First-principles data

According to r²SCAN+rVV10 with HSE06 band edges, Va_{C} in monoclinic C₁₆H₈F₄N₂S₂ [P2₁/c, no. 14] (position 4e, fractional coordinates 0.02, 0.03, 0.34, with the crystal's decomposition phases as atomic reservoirs) has a formation energy at the VBM for charge state 0 of 0.54 eV.
According to r²SCAN+rVV10 with HSE06 band edges, La on Ga's site in La2CuGaSe5 [Cmc21] (in the growth that favours it most) has a formation energy at the VBM for charge state +1 of 1.18 eV and a formation energy at the VBM for charge state 0 of 1.21 eV.